Calculated properties

crystal	symmetry	case	method	remark	energy of substitution [eV]
monoclinic BaSr₂CaTe₄	P2/m	Bi replacing Te (BiTe) (next to 2 Ba, 1 Ca and 3 Sr), 1 in every 16 substituted	r2SCAN	-	2.91
Zr3Cu4Si4	C2/m	W substituting for Zr (12-fold site), 1 in 9	r²SCAN+SOC	-	2.89
Sr2SiO4	Fddd	Ga substituting for Si, 1 in 6	SevenNet-0 (machine-learned potential)	-	4.96
L10 NiCu	-	Co replacing Ni (CoNi), 1 in every 16 substituted	r2SCAN	-	0.07
triclinic Al₈As₅Sb₃	P1	Sn replacing Sb (SnSb) (site 3 of 3), 1 in every 6 substituted	HSE06	doubtful: it includes the strain energy of another functional's geometry	1.58
layered LiNbO₂	-	Pt replacing Nb (PtNb), 1 in every 8 substituted	PBEsol	doubtful	6.47
tetragonal EuRhAl₄Si₂	P4/mmm	Ir replacing Rh (IrRh), 1 in every 4 substituted	MACE-MPA-0 (machine-learned potential)	-	-0.13
tetragonal V₃Ag₂	I4/mmm	Ti replacing vanadium (Ti_V) (8-fold site), 1 in every 15 substituted	PET-OMat-S (machine-learned potential)	-	0.28
tetragonal La₂AuAl₇	P4mm	Pb replacing Al (PbAl) (site 2 of 5), 1 in every 28 substituted	PBEsol	-	0.95
hexagonal TaMo₃C₂N₂	P6̄m2	P replacing C (PC), 1 in every 8 substituted	r²SCAN+SOC	doubtful: it includes the strain energy of another functional's geometry	0.15
WSTe	-	Sb substituting for Te in a sheet, 1 in 12	HSE06	doubtful: it includes the strain energy of another functional's geometry	1.54
rhombohedral KTlI₂	R3̄m	Cd replacing Tl (CdTl), 1 in every 7 substituted	r2SCAN	-	1.49